Relaxed structures from a DFT study of Au on In's site in In3AlAs4 (P-43m)

They can include metastable forms and reference structures, such as a clean host or a free molecule. Learned potentials proposed many of the starting structures, and made any amorphous part.

A periodic cell (Al6As24AuIn17), relaxed in r2SCAN+rVV10:
48
Lattice="-5.9727 -5.9727 5.9727 -5.9727 5.9727 5.9727 -5.9727 0 -11.9455" pbc="T T T"
In -8.828 0.029 -8.964
As -7.204 1.423 -7.395
In -9.079 -3 -5.951
In -8.834 2.971 -5.996
Al -5.982 -0.069 -5.888
As -13.153 -1.404 -4.562
As -10.469 1.468 -4.567
As -10.707 -4.548 -4.546
As -7.488 -1.467 -4.505
As -4.567 1.424 -4.509
Au -11.946 -2.983 -2.989
In -6.017 -2.992 -2.952
In -14.828 -0.038 -3.024
In -2.982 0.002 -2.987
In -11.942 2.981 -2.985
In -9.061 -0.04 -2.95
In -5.986 2.993 -2.944
As -16.399 -1.468 -1.466
As -10.741 -1.408 -1.413
As -4.553 -1.426 -1.433
As -7.426 1.392 -1.422
As -13.418 1.469 -1.404
As -10.53 4.514 -1.383
In -9.072 -2.965 -0.037
Al -5.956 0.005 0.01
In -8.942 2.967 0.016
Al -12.014 0.077 0.074
As -7.428 -1.437 1.395
As -4.471 1.43 1.422
As -7.391 4.541 1.432
As -13.4 -1.388 1.497
As -10.521 1.454 1.469
In -5.949 -2.979 2.944
In -15.057 0.029 2.991
In -8.956 -0.008 2.987
In -5.922 2.983 2.95
As -7.368 -4.549 4.509
As -4.516 -1.386 4.482
As -7.392 1.456 4.503
As -10.488 -1.432 4.578
As -13.441 1.431 4.552
Al -5.906 0.079 5.902
Al -5.955 5.903 5.892
In -8.843 -2.968 6.004
Al -11.962 0.005 5.967
In -8.975 2.971 5.952
As -10.488 1.394 7.392
As -7.383 4.511 7.357

A periodic cell (Al6As24AuIn17, atomic moments summing to 1.2 μB), relaxed in r2SCAN+rVV10 with forces of up to 0.11 eV/Å left:
48
Lattice="-5.9727 -5.9727 5.9727 -5.9727 5.9727 5.9727 -5.9727 0 -11.9455" pbc="T T T"
In -8.878 0.055 -8.978
As -10.471 -1.395 -7.44
As -7.315 1.524 -7.435
As -10.489 4.516 -7.415
In -8.985 -3.003 -5.992
Al -11.905 -0.018 -5.972
Al -5.972 0.023 -5.962
In -8.932 2.974 -5.963
As -10.616 -4.507 -4.583
As -7.439 -1.421 -4.555
As -13.269 -1.519 -4.514
As -10.505 1.425 -4.532
As -4.553 1.439 -4.518
Au -11.81 -2.997 -2.983
In -5.994 -2.965 -2.978
In -14.869 -0.062 -2.998
In -9.024 -0.061 -2.957
In -2.986 -0.006 -2.995
In -11.946 2.991 -2.986
In -6.001 2.989 -2.966
As -10.645 -1.453 -1.386
As -4.542 -1.427 -1.424
As -13.376 1.429 -1.432
As -7.433 1.4 -1.43
As -10.53 4.554 -1.419
In -8.992 -2.97 0.004
Al -5.972 0 0.002
In -8.963 2.985 -0.003
Al -11.978 0.028 0.053
As -7.406 -1.423 1.43
As -4.527 1.428 1.416
As -7.397 4.532 1.428
As -13.41 -1.404 1.472
As -10.521 1.45 1.453
In -5.943 -2.977 2.964
In -8.964 0.001 2.996
In -15.011 0.055 2.974
In -5.959 2.968 2.979
As -7.389 -4.54 4.506
As -13.405 1.444 4.543
As -10.514 -1.435 4.559
As -7.392 1.411 4.558
In -8.921 -2.994 5.97
Al -11.956 0.008 5.97
In -8.962 2.976 5.974
As -10.485 1.396 7.41
As -7.387 4.542 7.379
Al -11.94 -0.018 11.89

A periodic cell (Al6As24AuIn17, charge +2), relaxed in r2SCAN+rVV10:
48
Lattice="-5.9727 -5.9727 5.9727 -5.9727 5.9727 5.9727 -5.9727 0 -11.9455" pbc="T T T"
As -7.266 1.394 -7.52
Al -5.922 -0.042 -5.965
Al -11.875 0.071 -5.981
In -8.83 2.994 -6.048
In -9.086 -2.959 -5.905
As -10.455 1.494 -4.57
As -10.676 -4.599 -4.465
As -7.455 -1.407 -4.543
As -4.558 1.453 -4.545
As -13.224 -1.398 -4.44
Au -11.868 -2.97 -2.977
In -6.001 -2.962 -2.988
In -14.923 0.041 -2.972
In -2.987 0.024 -2.991
In -8.965 0.053 -2.985
In -11.954 2.987 -2.981
As -10.704 -1.34 -1.485
As -16.441 -1.442 -1.437
As -4.555 -1.4 -1.449
As -7.404 1.437 -1.403
As -13.452 1.504 -1.385
As -10.498 4.492 -1.398
In -9.042 -2.979 -0.082
Al -5.969 0.008 -0.003
Al -12.022 0.114 0.047
In -8.928 2.975 0.059
As -13.35 -1.416 1.448
As -7.449 -1.42 1.375
As -4.527 1.424 1.439
As -10.515 1.448 1.47
As -7.385 4.565 1.457
In -5.992 -2.979 2.938
In -2.953 -0.044 2.936
In -11.932 -2.977 3.023
In -14.965 -0.039 3.011
In -8.97 -0.026 2.994
In -5.952 2.984 2.989
As -7.377 -4.531 4.542
As -4.571 -1.409 4.523
As -13.398 1.435 4.527
As -7.399 1.415 4.531
As -10.478 -1.439 4.609
In -8.998 2.962 5.913
Al -6.007 5.898 5.94
Al -11.957 0.01 5.977
In -8.868 -2.998 6.051
As -10.515 1.428 7.383
As -7.423 4.479 7.358

A periodic cell (Al6As24AuIn17, charge +2, atomic moments summing to 1.2 μB), relaxed in r2SCAN+rVV10:
48
Lattice="-5.9727 -5.9727 5.9727 -5.9727 5.9727 5.9727 -5.9727 0 -11.9455" pbc="T T T"
In -8.877 0.036 -8.997
As -7.27 1.467 -7.413
In -9.02 -2.966 -5.983
Al -11.869 0.055 -6.018
In -8.895 3.007 -5.965
Al -5.938 -0.024 -5.919
As -10.656 -4.502 -4.528
As -13.211 -1.445 -4.534
As -7.446 -1.435 -4.542
As -10.482 1.455 -4.547
As -4.562 1.451 -4.508
Au -11.941 -2.978 -2.982
In -5.986 -2.982 -2.981
In -14.888 -0.025 -2.989
In -9.003 -0.025 -2.981
In -2.987 0.001 -2.988
In -11.943 2.997 -2.987
In -5.99 2.997 -2.939
As -16.448 -1.434 -1.425
As -10.686 -1.441 -1.431
As -4.55 -1.419 -1.436
As -7.431 1.402 -1.419
As -13.407 1.46 -1.425
As -10.525 4.529 -1.399
In -9.007 -3 -0.014
Al -5.967 0.003 -0.001
In -8.941 2.98 0.02
Al -12.027 0.061 0.052
As -7.424 -1.422 1.399
As -10.517 1.435 1.437
As -4.526 1.439 1.43
As -7.394 4.549 1.44
As -13.4 -1.386 1.49
In -5.95 -2.979 2.938
In -15.017 0.038 3.026
In -8.959 -0.005 2.986
In -5.957 2.991 2.982
As -7.384 -4.52 4.509
As -4.522 -1.389 4.49
As -13.392 1.439 4.544
As -7.396 1.432 4.538
As -10.498 -1.418 4.574
In -8.979 2.977 5.948
Al -6.013 5.946 5.921
In -8.914 -2.999 5.983
Al -11.956 0.003 5.979
As -10.487 1.401 7.391
As -7.397 4.526 7.375

A periodic cell (Al6As24AuIn17, charge +4), relaxed in r2SCAN+rVV10:
48
Lattice="-5.9727 -5.9727 5.9727 -5.9727 5.9727 5.9727 -5.9727 0 -11.9455" pbc="T T T"
In -8.889 0.058 -9.027
As -7.303 1.513 -7.414
As -10.517 4.546 -7.38
In -8.976 -2.961 -6.02
Al -11.862 0.018 -6.021
Al -5.921 -0.009 -5.929
In -8.959 3.019 -5.933
As -13.241 -1.519 -4.555
As -7.425 -1.438 -4.563
As -10.655 -4.453 -4.53
As -10.502 1.413 -4.526
As -4.576 1.464 -4.496
Au -11.956 -2.973 -2.979
In -14.92 -0.058 -2.988
In -8.981 -0.057 -2.987
In -2.996 -0.017 -2.99
In -11.949 2.981 -2.991
In -6.031 2.989 -2.938
As -13.4 1.42 -1.451
As -10.676 -1.508 -1.412
As -4.549 -1.424 -1.432
As -7.449 1.379 -1.411
As -10.539 4.535 -1.414
In -8.96 -3.028 0.034
Al -5.969 -0.005 -0.005
Al -0.083 -0.008 -0.048
In -8.952 2.975 0.017
Al -12.045 0.03 0.051
As -7.412 -1.414 1.409
As -10.526 1.417 1.414
As -4.559 1.44 1.429
As -7.409 4.546 1.437
As -13.435 -1.387 1.496
In -5.928 -2.99 2.926
In -8.968 -0.014 2.982
In -11.944 2.985 2.983
In -5.988 2.983 2.99
In -15.022 0.068 3.053
As -7.392 -4.503 4.493
As -4.507 -1.397 4.48
As -13.376 1.443 4.546
As -10.528 -1.411 4.557
As -7.4 1.409 4.559
In -8.985 -3.028 5.931
In -8.983 2.967 5.946
Al -11.971 -0.007 5.978
As -10.484 1.374 7.378
As -7.401 4.527 7.385

A periodic cell (Al6As24AuIn17, charge -2), relaxed in r2SCAN+rVV10:
48
Lattice="-5.9727 -5.9727 5.9727 -5.9727 5.9727 5.9727 -5.9727 0 -11.9455" pbc="T T T"
As -7.387 -1.42 -10.512
In -8.896 0.026 -8.89
As -7.288 1.48 -7.459
As -10.499 -1.416 -7.378
Al -6.027 0.003 -5.969
In -8.893 2.918 -6.013
In -9.006 -3.05 -5.926
Al -11.967 0 -5.947
As -10.604 -4.498 -4.48
As -13.282 -1.463 -4.499
As -7.438 -1.437 -4.522
As -10.502 1.438 -4.538
As -4.542 1.424 -4.543
In -6 -2.965 -2.956
Au -11.904 -2.934 -2.969
In -14.867 -0.026 -3.033
In -2.976 0.016 -2.979
In -11.933 2.986 -2.976
In -9.001 -0.021 -2.932
As -16.433 -1.433 -1.434
As -10.576 -1.446 -1.444
As -4.538 -1.416 -1.411
As -13.371 1.437 -1.421
As -7.382 1.442 -1.427
As -10.512 4.56 -1.416
In -9.001 -2.937 -0.023
Al -17.852 0.001 0.012
Al -11.915 0.004 -0.001
Al -5.957 0.027 0.029
In -8.957 2.99 -0.002
As -13.371 -1.428 1.42
As -7.394 -1.424 1.441
As -4.491 1.434 1.443
As -7.391 4.55 1.432
As -10.52 1.463 1.461
In -14.971 0.02 2.925
In -11.933 -2.967 2.98
In -5.96 -2.965 3.017
In -8.952 0.02 2.993
In -5.926 3.005 2.982
As -13.412 1.432 4.546
As -7.384 1.459 4.532
As -7.387 -4.547 4.56
As -10.505 -1.419 4.555
In -8.897 -2.933 6.015
Al -11.95 0.026 5.966
In -8.948 2.99 5.99
As -10.518 1.44 7.418

A periodic cell (Al6As24AuIn17, charge -1, atomic moments summing to 0.6 μB), relaxed in r2SCAN+rVV10:
48
Lattice="-5.9727 -5.9727 5.9727 -5.9727 5.9727 5.9727 -5.9727 0 -11.9455" pbc="T T T"
In -8.861 0.025 -8.935
As -7.257 1.442 -7.417
In -8.866 2.948 -6.002
In -9.049 -3.024 -5.945
Al -6.011 -0.041 -5.924
As -10.488 1.452 -4.557
As -10.654 -4.533 -4.526
As -7.472 -1.459 -4.511
As -13.216 -1.429 -4.54
As -4.561 1.42 -4.525
Au -11.943 -2.982 -2.99
In -6.016 -2.985 -2.955
In -14.845 -0.035 -3.031
In -2.983 0.003 -2.986
In -11.943 2.979 -2.986
In -5.981 2.994 -2.967
In -9.042 -0.036 -2.943
As -16.415 -1.459 -1.461
As -10.674 -1.431 -1.433
As -4.55 -1.426 -1.427
As -7.415 1.41 -1.426
As -13.398 1.453 -1.414
As -10.53 4.532 -1.399
In -9.05 -2.955 -0.035
Al -11.969 0.039 0.037
Al -5.96 0.011 0.014
In -8.956 2.976 0.006
As -7.419 -1.435 1.41
As -4.479 1.426 1.422
As -7.393 4.543 1.427
As -13.39 -1.407 1.464
As -10.526 1.455 1.464
In -5.956 -2.977 2.967
In -15.023 0.023 2.961
In -8.957 0.001 2.986
In -5.923 2.988 2.953
As -7.376 -4.553 4.526
As -4.524 -1.403 4.513
As -13.433 1.427 4.55
As -7.388 1.456 4.507
As -10.497 -1.432 4.565
Al -5.949 0.041 5.938
In -8.863 -2.955 6.004
Al -11.956 0.012 5.963
In -8.961 2.977 5.963
As -10.499 1.412 7.399
As -7.385 4.529 7.374
Al -11.902 -0.043 11.9

A periodic cell (Al6As24AuIn17, charge +1, atomic moments summing to 0.6 μB), relaxed in r2SCAN+rVV10:
48
Lattice="-5.9727 -5.9727 5.9727 -5.9727 5.9727 5.9727 -5.9727 0 -11.9455" pbc="T T T"
In -8.853 0.035 -9
As -7.249 1.478 -7.445
In -9.042 -2.983 -5.977
Al -11.865 0.035 -6.005
In -8.87 2.986 -5.986
Al -5.951 -0.02 -5.934
As -10.684 -4.552 -4.577
As -10.476 1.456 -4.55
As -13.196 -1.472 -4.516
As -7.465 -1.431 -4.543
As -4.566 1.442 -4.513
Au -11.781 -2.983 -2.984
In -6.006 -2.968 -2.965
In -14.857 -0.048 -2.995
In -9.027 -0.034 -2.963
In -2.989 -0.001 -2.998
In -11.95 2.987 -2.986
In -5.996 2.99 -2.941
As -16.433 -1.473 -1.454
As -10.724 -1.395 -1.39
As -4.549 -1.422 -1.432
As -7.433 1.396 -1.415
As -13.41 1.457 -1.412
As -10.529 4.523 -1.401
In -9.031 -2.974 -0.016
Al -5.966 -0.004 0.003
In -8.952 2.974 0.02
Al -12.018 0.087 0.089
As -7.427 -1.422 1.408
As -4.512 1.425 1.419
As -7.394 4.536 1.436
As -13.4 -1.394 1.493
As -10.521 1.457 1.474
In -5.952 -2.98 2.938
In -15.034 0.033 2.997
In -8.966 -0.009 2.999
In -5.95 2.965 2.968
As -7.377 -4.544 4.5
As -4.509 -1.386 4.482
As -13.422 1.442 4.544
As -7.394 1.416 4.546
As -10.495 -1.439 4.585
Al -5.984 5.905 5.884
In -8.878 -3.005 5.993
Al -11.962 0.003 5.974
In -8.981 2.964 5.953
As -10.485 1.387 7.401
As -7.391 4.512 7.358

A periodic cell (Al6As24AuIn17, charge +1, atomic moments summing to 1.7 μB), relaxed in r2SCAN+rVV10:
48
Lattice="-5.9727 -5.9727 5.9727 -5.9727 5.9727 5.9727 -5.9727 0 -11.9455" pbc="T T T"
In -8.919 0.021 -8.989
As -7.343 1.477 -7.442
In -8.972 -2.979 -5.978
Al -11.902 0 -5.975
Al -5.947 0.011 -5.968
In -8.938 2.994 -5.974
As -7.41 -1.422 -4.557
As -10.576 -4.489 -4.503
As -13.298 -1.48 -4.515
As -10.498 1.433 -4.539
As -4.55 1.445 -4.523
Au -11.942 -2.98 -2.981
In -14.911 -0.025 -2.985
In -8.972 -0.022 -2.988
In -2.987 -0.005 -2.987
In -11.941 2.992 -2.988
In -5.985 2.993 -2.963
As -10.584 -1.476 -1.454
As -16.479 -1.418 -1.412
As -4.544 -1.429 -1.433
As -13.385 1.435 -1.434
As -7.419 1.414 -1.427
As -10.518 4.536 -1.415
In -8.968 -3.008 -0.006
Al -11.984 0.003 0.004
Al -5.973 0 -0.004
Al -0.028 0.012 -0.004
In -8.952 2.979 0.012
As -7.411 -1.43 1.415
As -10.516 1.414 1.423
As -4.545 1.431 1.43
As -7.398 4.54 1.439
As -13.395 -1.41 1.454
In -5.951 -2.985 2.96
In -14.969 0.023 3.015
In -8.957 -0.008 2.986
In -11.946 2.987 2.976
In -5.966 2.987 2.997
As -7.394 -4.528 4.521
As -4.521 -1.413 4.519
As -13.367 1.43 4.543
As -10.505 -1.427 4.56
As -7.393 1.412 4.55
In -8.944 -3.005 5.977
Al -11.947 -0.003 5.981
In -8.961 2.976 5.956
As -10.492 1.41 7.397
As -7.399 4.533 7.387

A periodic cell (Al6As24AuIn17, charge +3, atomic moments summing to 0.6 μB), relaxed in r2SCAN+rVV10:
48
Lattice="-5.9727 -5.9727 5.9727 -5.9727 5.9727 5.9727 -5.9727 0 -11.9455" pbc="T T T"
As -7.288 1.456 -7.473
In -9.03 -2.954 -5.963
Al -11.87 0.043 -5.994
Al -5.91 -0.017 -5.955
In -8.887 3.011 -5.991
As -7.437 -1.411 -4.559
As -10.661 -4.532 -4.493
As -13.237 -1.458 -4.481
As -10.48 1.461 -4.55
As -4.559 1.465 -4.529
Au -11.893 -2.972 -2.97
In -5.982 -2.963 -2.99
In -14.917 0.001 -2.975
In -8.963 0.013 -2.991
In -2.988 0.014 -2.994
In -11.949 2.991 -2.981
In -5.982 2.993 -2.944
As -10.692 -1.406 -1.45
As -16.46 -1.434 -1.422
As -4.548 -1.404 -1.443
As -7.42 1.416 -1.406
As -13.422 1.471 -1.412
As -10.51 4.514 -1.406
In -8.994 -2.995 -0.033
Al -5.969 0.002 -0.004
In -8.929 2.982 0.045
Al -12.027 0.086 0.056
As -7.432 -1.412 1.394
As -10.514 1.442 1.448
As -4.545 1.428 1.437
As -13.38 -1.402 1.47
As -7.387 4.561 1.452
In -5.969 -2.985 2.926
In -2.937 -0.002 2.925
In -14.978 0.008 3.032
In -8.97 -0.017 2.993
In -5.966 2.984 2.993
As -7.381 -4.518 4.522
As -4.545 -1.403 4.504
As -13.379 1.442 4.534
As -7.398 1.41 4.548
As -10.495 -1.43 4.59
In -8.988 2.971 5.924
Al -6.025 5.932 5.93
In -8.919 -3.016 6.001
Al -11.953 0.006 5.98
As -10.493 1.409 7.384
As -7.407 4.504 7.37

A periodic cell (Al6As24AuIn17), relaxed in r2SCAN+rVV10 with forces of up to 0.10 eV/Å left:
48
Lattice="-5.9727 -5.9727 5.9727 -5.9727 5.9727 5.9727 -5.9727 0 -11.9455" pbc="T T T"
As -7.377 -1.367 -10.473
In -8.906 0.123 -8.934
As -10.436 -1.406 -7.404
As -7.425 1.627 -7.329
As -10.55 4.567 -7.339
In -8.84 -2.991 -6.042
Al -5.958 0.102 -5.961
Al -11.952 -5.87 -5.939
Al -11.947 -0.116 -5.916
In -9.08 2.985 -5.854
As -10.486 -4.353 -4.558
As -7.36 -1.412 -4.565
As -13.364 -1.654 -4.526
As -10.572 1.351 -4.462
As -4.525 1.443 -4.479
Au -11.944 -3.102 -2.956
In -14.874 -0.136 -2.983
In -9.016 -0.147 -2.957
In -2.98 -0.036 -2.964
In -11.944 3.005 -2.957
In -6.042 2.967 -2.973
As -13.323 1.352 -1.461
As -10.531 -1.657 -1.39
As -4.528 -1.46 -1.395
As -7.46 1.364 -1.434
As -10.531 4.606 -1.422
Al -11.946 -0.116 -0.008
Al -5.977 -0.011 0.015
In -8.974 2.991 -0.021
In -8.883 -3.01 0.097
As -10.514 1.385 1.392
As -4.568 1.441 1.437
As -7.403 4.513 1.443
As -13.451 -1.412 1.48
As -7.354 -1.43 1.491
In -5.899 -3 3.014
In -8.957 0.002 3.004
In -14.974 0.12 3.005
In -11.916 2.969 2.979
In -5.99 2.969 3.042
As -7.411 -4.526 4.525
As -10.56 -1.431 4.52
As -13.339 1.438 4.579
As -7.396 1.381 4.618
In -9.025 -3.002 5.917
Al -11.93 -0.01 6
In -8.927 2.99 6.035
As -10.455 1.375 7.446

A periodic cell (Al12As48AuIn35, charge +1, atomic moments summing to 0.6 μB), relaxed in r2SCAN+rVV10:
96
Lattice="5.9727 11.9455 5.9727 5.9727 5.9727 -11.9455 -5.9727 11.9455 -5.9727" pbc="T T T"
As 1.292 19.356 -16.443
In 2.937 17.945 -14.952
As 1.448 16.461 -13.375
As 4.503 19.353 -13.379
As 4.49 25.283 -13.387
Al 5.945 17.93 -11.95
In 2.911 20.924 -11.981
Al 5.944 23.874 -11.959
In 3.059 8.995 -11.921
Al 0.019 11.935 -11.94
In -2.972 14.921 -11.949
In 3.002 14.922 -11.942
Al 0.056 17.855 -11.892
As 4.68 10.521 -10.499
As 1.445 13.36 -10.5
As 7.377 13.409 -10.53
As -1.428 16.464 -10.492
As 4.529 16.505 -10.505
As 1.439 19.344 -10.492
As 7.38 19.366 -10.531
As 4.51 22.455 -10.531
In 3.066 6.023 -8.951
Au 5.89 8.946 -8.976
In 0.018 8.966 -8.957
In 3.047 11.94 -8.971
In 8.856 11.922 -8.967
In 8.934 17.947 -8.968
In 5.967 20.921 -8.957
In 2.983 23.898 -8.959
In 5.978 26.863 -8.961
In -0.003 14.912 -8.921
In 5.965 14.958 -8.948
In 2.999 17.938 -8.925
As 4.735 7.391 -7.396
As 1.467 10.519 -7.416
As 7.247 10.472 -7.438
As -1.475 13.369 -7.363
As 4.539 13.402 -7.389
As 1.416 16.503 -7.388
As 7.404 16.511 -7.396
As 4.565 19.361 -7.372
As 1.428 22.466 -7.402
As 7.427 22.465 -7.396
As 4.559 25.306 -7.399
Al 0.023 5.973 -5.979
In 3.071 8.968 -6.023
Al 0.006 11.946 -5.978
In 8.941 14.927 -5.977
In 2.976 14.96 -5.957
Al -0.031 17.917 -5.958
Al 11.918 17.885 -5.993
In 2.981 20.913 -5.964
Al 5.936 11.967 -5.948
In -3.071 14.945 -5.93
Al 6.001 17.938 -5.947
As 1.476 7.412 -4.583
As -1.451 10.533 -4.565
As 4.536 10.528 -4.519
As 1.414 13.39 -4.548
As 7.393 13.38 -4.542
As -1.478 16.49 -4.53
As 4.552 16.51 -4.535
As 10.514 16.465 -4.547
As 1.412 19.35 -4.547
As 7.455 19.375 -4.532
As 4.549 22.465 -4.535
In 2.994 5.981 -2.984
In 0.021 8.991 -3.032
In 5.969 8.955 -2.977
In 2.974 11.98 -2.978
In -0.034 14.935 -2.982
In 5.984 14.962 -2.974
In 2.974 17.933 -2.983
In -0.046 20.885 -2.991
In 2.977 23.895 -2.994
As -1.422 7.434 -1.48
As 1.41 4.56 -1.44
As 4.53 7.41 -1.415
As 1.415 10.54 -1.436
As 4.556 13.389 -1.425
As 1.417 16.49 -1.443
As 7.454 16.517 -1.438
As 4.563 19.342 -1.438
As 1.418 22.444 -1.449
Al -0.013 6.025 -0.039
In 2.978 8.988 -0.002
Al 5.974 11.943 0
In 2.984 14.945 -0.007
In 2.985 20.894 -0.02
As 4.529 10.537 1.435
As 7.397 13.379 1.419
As 4.548 16.503 1.419
As 1.41 19.34 1.399
In 5.967 14.933 2.977
In 2.978 17.932 2.968
As 4.545 13.375 4.537

A periodic cell (Al12As48AuIn35), relaxed in r2SCAN+rVV10:
96
Lattice="5.9727 11.9455 5.9727 5.9727 5.9727 -11.9455 -5.9727 11.9455 -5.9727" pbc="T T T"
As 1.24 19.344 -16.493
In 2.892 17.962 -14.959
As 1.435 16.47 -13.365
As 4.472 19.368 -13.388
As 4.484 25.28 -13.387
Al 5.921 17.946 -11.956
In 2.884 20.928 -11.977
Al 5.948 23.884 -11.956
In 3.091 8.986 -11.91
Al 0.028 11.935 -11.935
In -2.968 14.929 -11.946
In 2.999 14.926 -11.941
Al 0.04 17.869 -11.889
As 4.729 10.527 -10.516
As 1.469 13.345 -10.495
As 7.386 13.407 -10.528
As -1.413 16.456 -10.486
As 4.531 16.505 -10.504
As 1.433 19.338 -10.478
As 7.373 19.366 -10.536
As 4.51 22.456 -10.535
In 0.043 8.964 -8.952
Au 5.982 8.964 -8.965
In 3.086 11.908 -8.965
In 8.932 17.934 -8.983
In 5.968 20.92 -8.952
In 5.979 26.872 -8.964
In 3.107 6.027 -8.947
In 8.838 11.901 -8.949
In 0.008 14.893 -8.923
In 5.966 14.95 -8.949
In 2.995 17.927 -8.916
In 2.991 23.894 -8.945
As 4.747 7.412 -7.398
As 1.481 10.519 -7.399
As 7.204 10.519 -7.388
As -1.466 13.366 -7.366
As 4.536 13.408 -7.375
As 1.406 16.498 -7.379
As 7.403 16.506 -7.396
As 4.565 19.357 -7.37
As 1.432 22.464 -7.388
As 7.443 22.458 -7.386
As 4.568 25.31 -7.392
Al 0.033 5.993 -5.977
In 3.095 8.959 -6.016
Al 0.012 11.945 -5.978
In 8.946 14.927 -5.975
Al -0.047 17.907 -5.956
In 2.983 20.904 -5.953
Al 5.944 12.005 -5.907
In -3.086 14.914 -5.936
In 2.978 14.961 -5.948
Al 6.014 17.944 -5.943
As 1.473 7.436 -4.573
As -1.463 10.557 -4.558
As 10.524 16.47 -4.564
As 4.536 10.542 -4.506
As 1.414 13.392 -4.536
As 7.407 13.404 -4.504
As -1.501 16.48 -4.533
As 4.56 16.518 -4.533
As 1.41 19.33 -4.549
As 7.476 19.37 -4.526
As 4.565 22.455 -4.537
In 2.998 5.981 -2.997
In 0.01 9.005 -3.027
In 5.968 8.965 -2.971
In 2.972 11.979 -2.967
In -0.043 14.938 -2.986
In 5.997 14.985 -2.958
In 2.983 17.93 -2.978
In -0.046 20.867 -3.004
In 2.989 23.881 -2.994
As 1.429 4.558 -1.453
As -1.424 7.437 -1.476
As 1.422 22.418 -1.471
As 4.528 7.412 -1.419
As 1.401 10.55 -1.423
As 4.557 13.403 -1.423
As 1.412 16.492 -1.438
As 7.468 16.54 -1.426
As 4.565 19.354 -1.433
Al 0.017 6.029 -0.058
In 2.973 8.987 -0.006
Al 5.975 11.954 0
In 2.982 14.949 -0.003
In 2.99 20.9 -0.012
As 4.537 10.531 1.423
As 7.411 13.376 1.423
As 4.562 16.503 1.41
As 1.419 19.34 1.409
In 5.976 14.934 2.973
In 2.992 17.924 2.967
As 4.541 13.366 4.512
Al 5.954 11.892 5.908

A periodic cell (Al12As48AuIn35, charge -2), relaxed in r2SCAN+rVV10:
96
Lattice="5.9727 11.9455 5.9727 5.9727 5.9727 -11.9455 -5.9727 11.9455 -5.9727" pbc="T T T"
As 1.341 19.394 -16.447
In 2.98 11.952 -14.919
In 0.003 14.958 -14.933
As 1.432 16.513 -13.376
As 4.507 19.346 -13.379
Al 0.003 11.953 -11.951
In 2.971 14.935 -11.96
Al -0.043 17.933 -11.965
Al 5.95 17.924 -11.958
In 2.938 20.959 -11.989
In 3.039 9.014 -11.902
Al 5.932 11.925 -11.929
As 4.632 10.472 -10.472
As 1.428 13.373 -10.518
As -1.429 16.486 -10.505
As 4.54 16.485 -10.519
As 1.428 19.346 -10.537
As 7.39 19.339 -10.519
As 4.549 22.46 -10.525
In 0.037 8.957 -8.958
Au 5.988 8.976 -8.957
In -2.968 11.947 -8.955
In 3.036 11.905 -9.021
In -0.002 14.921 -8.963
In 5.97 14.914 -8.962
In 2.976 17.925 -8.971
In 5.973 20.915 -8.958
In 2.994 23.898 -8.968
In 3.04 6.017 -8.9
In 8.913 11.907 -8.906
In 8.964 17.927 -8.95
As 4.639 7.45 -7.451
As 1.475 10.511 -7.405
As 7.321 10.48 -7.441
As -1.412 13.372 -7.395
As 4.543 13.356 -7.404
As 1.425 16.489 -7.402
As 7.401 16.484 -7.402
As 4.549 19.34 -7.403
As 10.515 19.343 -7.383
As 1.427 22.46 -7.409
As 7.399 22.458 -7.394
As 4.544 25.33 -7.404
In 2.982 2.995 -5.968
Al 0 5.968 -5.958
In 3.039 8.893 -6.017
In -2.971 8.968 -5.974
Al 0.023 11.925 -5.994
Al 6.012 11.93 -5.987
Al -5.926 11.96 -5.958
In 2.993 14.922 -5.985
In 8.976 14.938 -5.962
Al -0.02 17.9 -5.971
Al 5.993 17.925 -5.962
In 2.99 20.904 -5.976
In -3.031 14.867 -5.936
As 4.542 10.516 -4.565
As 1.424 19.336 -4.557
As 1.426 7.406 -4.544
As -1.415 10.529 -4.55
As 1.425 13.376 -4.546
As 7.399 13.389 -4.536
As -1.464 16.488 -4.548
As 4.547 16.491 -4.548
As 10.519 16.513 -4.546
As 7.438 19.344 -4.545
As 4.557 22.456 -4.546
In -3.035 11.987 -3.052
In 0.001 2.986 -2.962
In 2.968 5.96 -2.985
In -0.007 8.961 -2.998
In 5.968 8.955 -3.008
In 2.987 11.932 -3
In -0.033 14.927 -2.994
In 5.977 14.941 -2.973
In 2.987 17.919 -2.986
In 0.007 20.9 -2.99
As 1.431 4.541 -1.406
As -1.427 7.414 -1.433
As 4.539 7.4 -1.434
As 1.42 10.52 -1.429
As 4.538 13.369 -1.429
As 1.418 16.485 -1.434
As 7.398 16.5 -1.423
As -1.424 19.348 -1.436
As 4.554 19.346 -1.431
As 1.437 22.455 -1.442
In 2.972 8.949 0.004
Al 5.975 11.943 0.002
In 2.98 14.93 0.003
Al 0.002 17.928 0.003
As 1.427 7.383 1.428
As 4.541 10.515 1.424
As 7.401 13.372 1.435
As 4.538 16.485 1.438
As 1.433 19.357 1.43
